1. FeNiRh (Imm2, no. 44): r²SCAN absorption cross section per particle volume (C_abs/V) for a small sphere immersed in water, 400 to 700 nm 11 μm²/μm³, absorption cross section per particle volume (C_abs/V) for a small sphere immersed in water, 700 to 1350 nm 3.5 μm²/μm³